Nb2S9 (#2) by HSE06 + spin-orbit coupling -> intrinsic conductivity normalised by the relaxation time τ at 900 K 2e-05 ×10¹⁸ per Ω m s
SrCuNb2O6F (#119) by HSE06 + spin-orbit coupling -> intrinsic conductivity normalised by the relaxation time τ at 600 K 9.2e-05 ×10¹⁸ per Ω m s
CdIn4Sb4Se (#160) by HSE06 + spin-orbit coupling -> c-axis electrical conductivity per relaxation time σ/τ of the undoped material at room temperature 0.053 ×10¹⁸ per Ω m s, c-axis electrical conductivity per relaxation time σ/τ of the undoped material at 600 K 0.32 ×10¹⁸ per Ω m s, c-axis electrical conductivity per relaxation time σ/τ of the undoped material at 900 K 0.77 ×10¹⁸ per Ω m s
TlScS2 (P63/mmc) by HSE06 + spin-orbit coupling -> intrinsic σ/τ along the a axis at 600 K 2.4e-05 ×10¹⁸ per Ω m s, c-axis electrical conductivity per relaxation time σ/τ of the undoped material at 600 K 6.3e-05 ×10¹⁸ per Ω m s
TiCoBi (F-43m) by HSE06 + spin-orbit coupling -> intrinsic conductivity normalised by the relaxation time τ at 600 K 0.00031 ×10¹⁸ per Ω m s, intrinsic conductivity normalised by the relaxation time τ at 900 K 0.020 ×10¹⁸ per Ω m s
Ta3AlC2 MAX phase by HSE06 + spin-orbit coupling -> c-axis electrical conductivity per relaxation time σ/τ of the undoped material at room temperature 22 ×10¹⁸ per Ω m s, c-axis electrical conductivity per relaxation time σ/τ of the undoped material at 600 K 29 ×10¹⁸ per Ω m s, c-axis electrical conductivity per relaxation time σ/τ of the undoped material at 900 K 38 ×10¹⁸ per Ω m s
Sr4CaTe5 (I4/mmm) by HSE06 + spin-orbit coupling -> intrinsic conductivity normalised by the relaxation time τ at 900 K 1.6e-05 ×10¹⁸ per Ω m s
Sr2Zn2As3 (C2/m) by HSE06 + spin-orbit coupling -> intrinsic conductivity normalised by the relaxation time τ at room temperature 1e-05 ×10¹⁸ per Ω m s
Ti3Pt4Sb4 (#121) by HSE06 + spin-orbit coupling -> intrinsic σ/τ along the a axis at 600 K 1.8e-05 ×10¹⁸ per Ω m s, intrinsic σ/τ along the a axis at 900 K 0.0029 ×10¹⁸ per Ω m s, c-axis electrical conductivity per relaxation time σ/τ of the undoped material at 600 K 1.5e-05 ×10¹⁸ per Ω m s, c-axis electrical conductivity per relaxation time σ/τ of the undoped material at 900 K 0.0024 ×10¹⁸ per Ω m s
α-SnS (Pnma) by HSE06 + spin-orbit coupling -> intrinsic conductivity normalised by the relaxation time τ at room temperature 4.7e-06 ×10¹⁸ per Ω m s
half-Heusler VCoSn by HSE06 + spin-orbit coupling -> intrinsic conductivity normalised by the relaxation time τ at 600 K 7.8e-05 ×10¹⁸ per Ω m s, intrinsic conductivity normalised by the relaxation time τ at 900 K 0.0097 ×10¹⁸ per Ω m s
YInSe2 (#166) by HSE06 + spin-orbit coupling -> intrinsic conductivity normalised by the relaxation time τ at 600 K 0.00015 ×10¹⁸ per Ω m s